the reactant complex of the gas-phase protolysis WCl3F2 + HF → WCl2F3 + HCl (doublet) was studied in ωB97X-D3(BJ), where its r_H–Cl (bond formed during the reaction) equals 2.32 angstrom and its H-Cl Mayer bond order (bond formed by the reaction) equals 0.08.

interstitial H near the interface of SiO2 on 4H-SiC(11-20) (4.3 Å into the amorphous SiO2 from interface 1, bonded to 1 O at charge +1, bonded to 1 Si at charge -1) was studied in TASK (remark: one site in one model; a metastable level in HSE06; its rebonding leaves an atom further out short of a bond; the H stays a proton, with its electrons on the stack's own atoms; the same calculation in HSE06 missed its lab check), where its 0/-1 CTL referenced to the 4H-SiC VBM equals 1.61 eV.

Within HSE06, an adatom of Nb on free-standing monolayer 2H-MoS2 (remark: the same atoms are lower as another defect; such sites, shapes and spins missed their lab check) is found to have a total magnetic moment (spin only) in charge state +2 of 3 μ_B, a Nb–S bond length to the nearest neighbor (q = +2) of 2.48 angstrom, a perpendicular height of the Nb atom above the sheet's outermost atomic plane for q = +2 of 1.67 angstrom, a Bader charge of Nb for the defect in charge state +2 of 1.34 e, a total magnetic moment (spin only) in charge state +1 of 4 μ_B and a Nb–S bond length to the nearest neighbor (q = +1) of 2.42 angstrom.

An O atom (bonded to 1 In, 1 Ga and 1 Zn; 1.52 Å from the defect) at interstitial H (charge -1; as a hydroxyl; nearest metals Ga at 2.3 Å, Zn at 2.6 Å, Ga at 2.6 Å, In at 2.8 Å and In at 2.8 Å) in amorphous In-Ga-Zn oxide (In:Ga:Zn = 2:1:3) was studied in LAK on r²SCAN geometries (remark: such values missed their lab check; a learned potential made the glass; metals trap two of the electrons, and in HSE06 such forms are almost never as stable as charge +1; includes a lasting rearrangement of the glass), where its ¹⁷O C_Q equals 2.51 MHz.